Computed values

Task: estimate the r²SCAN result for Pd$_{9}$Cu$_{2}$Sn [P4/mmm].
Answer: electrons per atom (filled shells, Sn 5p) 2.4 and band centre from the Fermi level (filled shells, Sn 5p) -4.33 eV

Q: What does r2SCAN+rVV10 give for BaCa$_{2}$GeBr$_{8}$ [P2/m]?
A: The electrons per atom (filled shells, Ba 5p) is 6.0, the band centre from the valence band top (filled shells, Ba 5p) is -11.67 eV, the electrons per atom (filled shells, Ge 4s) is 2.0, the band centre from the valence band top (filled shells, Ge 4s) is -5.94 eV, the electrons per atom (filled shells, Ge 4p) is 1.6 and the electrons per atom (filled shells, Br 4p) is 5.6.

Task: estimate the r2SCAN+U result for Nd$_{4}$Ni$_{3}$O$_{8}$ [I4/mmm].
Answer: electrons per atom (filled shells, Nd 5d) 1.3, band centre from the valence band top (filled shells, Nd 5d) -3.78 eV, electrons per atom (filled shells, Ni 3d) 8.5, band centre from the valence band top (filled shells, Ni 3d) -2.57 eV, electrons per atom (filled shells, O 2p) 5.0 and band centre from the valence band top (filled shells, O 2p) -3.44 eV

Q: What does r2SCAN+rVV10 give for C$_{9}$H$_{6}$O$_{8}$Pb$_{2}$ [P-1]?
A: The electrons per atom (filled shells, Pb 6s) is 1.9, the band centre from the valence band top (filled shells, Pb 6s) is -5.10 eV, the electrons per atom (filled shells, Pb 6p) is 0.9, the band centre from the valence band top (filled shells, Pb 6p) is -3.00 eV, the electrons per atom (filled shells, H 1s) is 0.5 and the band centre from the valence band top (filled shells, H 1s) is -5.93 eV.

Task: estimate the r2SCAN+rVV10 result for RbCaBi [P4/nmm].
Answer: electrons per atom (filled shells, Rb 4p) 6.0, band centre from the valence band top (filled shells, Rb 4p) -11.70 eV, electrons per atom (filled shells, Bi 6s) 1.8, band centre from the valence band top (filled shells, Bi 6s) -9.16 eV, electrons per atom (filled shells, Bi 6p) 4.9 and band centre from the valence band top (filled shells, Bi 6p) -0.55 eV

Q: What does r²SCAN give for TiNiAu [I4mm]?
A: The electrons per atom (filled shells, Ti 3d) is 2.9, the band centre from the Fermi level (filled shells, Ti 3d) is -2.37 eV, the electrons per atom (filled shells, Ni 3d) is 8.9, the band centre from the Fermi level (filled shells, Ni 3d) is -1.89 eV, the electrons per atom (filled shells, Au 5d) is 9.5 and the band centre from the Fermi level (filled shells, Au 5d) is -5.48 eV.

Q: What does r²SCAN give for Pt2AuTe3 [P-3m1]?
A: The electrons per atom (filled shells, Te 5p) is 4.1 and the band centre from the Fermi level (filled shells, Te 5p) is -3.41 eV.

Task: estimate the r2SCAN+rVV10 result for CsPdI2Br6 [C2].
Answer: electrons per atom (filled shells, Br 4p) 5.3 and band centre from the valence band top (filled shells, Br 4p) -2.34 eV

Task: estimate the r²SCAN result for Sc$_{2}$SnS [R-3m].
Answer: electrons per atom (filled shells, S 3p) 4.7 and band centre from the Fermi level (filled shells, S 3p) -5.79 eV

Q: What does r²SCAN give for Ba2CuZn3Ga4 [P-4m2]?
A: The electrons per atom (filled shells, Ba 5p) is 6.0, the band centre from the Fermi level (filled shells, Ba 5p) is -13.30 eV, the electrons per atom (filled shells, Cu 3d) is 9.7, the band centre from the Fermi level (filled shells, Cu 3d) is -2.95 eV, the electrons per atom (filled shells, Zn 3d) is 10 and the band centre from the Fermi level (filled shells, Zn 3d) is -7.34 eV.

Q: What does r²SCAN give for Cs$_{3}$Ba(AsO$_{4}$)$_{2}$ [C2/m]?
A: The electrons per atom (filled shells, Cs 5p) is 5.9, the band centre from the valence band top (filled shells, Cs 5p) is -6.16 eV, the electrons per atom (filled shells, Ba 5p) is 5.9, the band centre from the valence band top (filled shells, Ba 5p) is -10.24 eV, the electrons per atom (filled shells, As 4s) is 0.5 and the band centre from the valence band top (filled shells, As 4s) is -7.23 eV.

Q: What does r²SCAN give for TiFeGe [Pnma]?
A: The electrons per atom (filled shells, Ge 4p) is 3.3 and the band centre from the Fermi level (filled shells, Ge 4p) is -3.64 eV.

Task: estimate the r²SCAN result for ordered RhSn$_{0.75}$Ge$_{0.25}$ [Pm].
Answer: electrons per atom (filled shells, Ge 4s) 1.4, band centre from the Fermi level (filled shells, Ge 4s) -8.87 eV, electrons per atom (filled shells, Ge 4p) 2.5 and band centre from the Fermi level (filled shells, Ge 4p) -3.50 eV

Task: estimate the r²SCAN result for WFe4Ir [F-43m].
Answer: electrons per atom (filled shells, W 5d) 5.0, band centre from the Fermi level (filled shells, W 5d) -3.08 eV, electrons per atom (filled shells, Fe 3d) 6.8, band centre from the Fermi level (filled shells, Fe 3d) -2.70 eV, electrons per atom (filled shells, Ir 5d) 8.0 and band centre from the Fermi level (filled shells, Ir 5d) -3.30 eV

Q: What does r²SCAN give for Ca$_{3}$Cu$_{4}$Ga$_{2}$ [C2/m]?
A: The electrons per atom (filled shells, Cu 3d) is 9.8, the band centre from the Fermi level (filled shells, Cu 3d) is -3.17 eV, the electrons per atom (filled shells, Ga 4s) is 1.5, the band centre from the Fermi level (filled shells, Ga 4s) is -6.45 eV, the electrons per atom (filled shells, Ga 4p) is 3.3 and the band centre from the Fermi level (filled shells, Ga 4p) is -2.29 eV.

Q: What does r²SCAN give for SrZn$_{2}$Si$_{2}$ [P4/nmm]?
A: The electrons per atom (filled shells, Zn 3d) is 9.9, the band centre from the Fermi level (filled shells, Zn 3d) is -7.87 eV, the electrons per atom (filled shells, Si 3p) is 3.8 and the band centre from the Fermi level (filled shells, Si 3p) is -3.04 eV.

Task: estimate the r²SCAN result for Sc5Ru6Sn [Cmmm].
Answer: electrons per atom (filled shells, Sn 5p) 2.7 and band centre from the Fermi level (filled shells, Sn 5p) -3.57 eV

Q: What does r2SCAN+U+rVV10 give for NH$_{4}$CoPO$_{4}$·H$_{2}$O [Pnma]?
A: The electrons per atom (filled shells, P 3p) is 1.1, the band centre from the valence band top (filled shells, P 3p) is -5.82 eV, the electrons per atom (filled shells, O 2p) is 5.1 and the band centre from the valence band top (filled shells, O 2p) is -3.99 eV.

Task: estimate the r2SCAN+rVV10 result for C$_{11}$H$_{16}$ClNO$_{3}$ [P-1].
Answer: electrons per atom (filled shells, N 2p) 3.3, band centre from the valence band top (filled shells, N 2p) -7.06 eV, electrons per atom (filled shells, Cl 3p) 5.7 and band centre from the valence band top (filled shells, Cl 3p) -1.49 eV

Task: estimate the r2SCAN+rVV10 result for C8H9BrOS [P-1].
Answer: electrons per atom (filled shells, C 2p) 2.7, band centre from the valence band top (filled shells, C 2p) -5.53 eV, electrons per atom (filled shells, H 1s) 0.7, band centre from the valence band top (filled shells, H 1s) -6.24 eV, electrons per atom (filled shells, O 2p) 4.4 and band centre from the valence band top (filled shells, O 2p) -4.34 eV

Q: What does r²SCAN give for BaLa$_{2}$H$_{8}$ [Immm]?
A: The electrons per atom (filled shells, H 1s) is 1.3 and the band centre from the valence band top (filled shells, H 1s) is -2.30 eV.

Task: estimate the r²SCAN result for Pb3ZrF10 [Cmcm].
Answer: electrons per atom (filled shells, Pb 6s) 1.9, band centre from the valence band top (filled shells, Pb 6s) -4.17 eV, electrons per atom (filled shells, Pb 6p) 0.6, band centre from the valence band top (filled shells, Pb 6p) -3.22 eV, electrons per atom (filled shells, Zr 4d) 1.5 and band centre from the valence band top (filled shells, Zr 4d) -3.73 eV

Task: estimate the r2SCAN+rVV10 result for CsK3Te2 [Pmc21].
Answer: electrons per atom (filled shells, Cs 5p) 6.0, band centre from the valence band top (filled shells, Cs 5p) -8.37 eV, electrons per atom (filled shells, K 3p) 6.0, band centre from the valence band top (filled shells, K 3p) -13.71 eV, electrons per atom (filled shells, Te 5s) 1.8 and band centre from the valence band top (filled shells, Te 5s) -8.90 eV

Q: What does r²SCAN give for Nb$_{2}$CoGe [P2$_{1}$/m]?
A: The electrons per atom (filled shells, Ge 4p) is 3.0 and the band centre from the Fermi level (filled shells, Ge 4p) is -3.65 eV.